Computed values

Compound; Space group; Functional; Distance from the holes' edge to the other spin's [eV]; Mean mass of the heavier carrier in r2SCAN [mₑ]
Mg3LiSiAs; Pmm2; a calculation of effective masses (r2SCAN on HSE06's structure, without spin-orbit coupling); 0.00; 0.42